Q: What does ωB97M-V/SMD//B3LYP-D4 give for the third transition state in the aqueous cleavage of the Ge-Ge bond of Ge(OH)3-GeH3 (a cluster model of germanium) by water (helped by H3PO4) (3 further explicit waters, etchant at 1 mol/L, associative path; at this point: Ge-O breaks)?
A: The Wiberg bond index (WBI) for the Ge-Ge bond to the departing group is 0.89, the IAO partial charge of the central Ge is 1.30 e and the charge of the departing Ge atom in the intrinsic atomic orbital basis is 0.28 e.

Q: What does ωB97M-V/SMD//B3LYP-D4 give for the second transition state in the aqueous oxidation of the Ge-Ge bond of GeH(OH)2-GeH3 (a cluster model of germanium) by H2O2 with NH3 (3 further explicit waters, etchant at 1 mol/L, its parts already together, multistep oxidation; at this point: Ge-O forms, Ge-Ge breaks, O-O breaks and H transfer)?
A: The Wiberg bond index (WBI) for the Ge-Ge bond to the departing group is 0.61, the IAO partial charge of the central Ge is 1.20 e and the charge of the departing Ge atom in the intrinsic atomic orbital basis is 0.20 e.

Task: estimate the ωB97M-V/SMD//B3LYP-D4 result for the second transition state in the aqueous oxidation of the Ge-Ge bond of Ge(OH)F2-GeH3 (a cluster model of germanium) by HO2⁻ (3 further explicit waters, etchant at 1 mol/L, multistep oxidation; at this point: Ge-O forms and O-O breaks) (remark: probably too high, as this functional overestimates saddles with a long O-O bond).
Answer: Wiberg bond index (WBI) for the Ge-Ge bond to the departing group 0.07, IAO partial charge of the central Ge 1.06 e, charge of the departing Ge atom in the intrinsic atomic orbital basis 0.80 e and Wiberg bond order (WBO) of the forming germanium–oxygen bond 0.46